| Formula | Case | Functional | Remark | Result |
|---|---|---|---|---|
| amorphous SiO2 with 4.1 OH per nm² | reaction O-H* + O-As(NMe2)2* → (O)2As(NMe2)* + HNMe2 (later ligand exchange; following O-H* + As(NMe2)3 → O-As(NMe2)2* + HNMe2; the grafted As is bonded to one O of the surface), 1.45 nm² cell | HSE06-D3(BJ)//r²SCAN+rVV10 | r2SCAN+rVV10 missed its lab check on barriers; a lower path may exist; one patch of a glass that a learned potential made; the saddle covers only part of the step | activation barrier 1.03 eV; reverse barrier (from the adsorbed products) 0.71 eV |
| fluorine-terminated silicon (110) with one Si-F bond per top-layer atom | etch step (*Si)(*SiF)2SiF + H2O(g) → (*Si)(*SiF)2Si(OH) + HF(g) (H2O replacing F), cell area 1.25 nm² | HSE06-D3(BJ)//r²SCAN+rVV10 with a ωB97M-V cluster correction | r2SCAN+rVV10 missed its lab check on barriers | activation barrier (from the adsorbed state) 1.21 eV; transition-state energy (relative to the separated reactants) 0.86 eV; reverse barrier (from the adsorbed products) 0.38 eV |